{"formula": "two-step (AB) thermal ALD of W on single-crystal W(110), A = WCl5, B = N2H4", "case": "doses: 10 Pa for 2 s then 100 Pa for 10 s, with 5 s purges", "xc": "a mean-field microkinetic model on optB88-vdW//rev-vdW-DF2 (worse than guessing on published processes)", "remark": "this model missed its lab check; saturation is unsure, as dense layers rebuild the surface; no growth of W; that may be false, as this functional puts deposition too far uphill", "net W atom uptake per ALD cycle at 400 °C [atoms/nm²]": 0.00}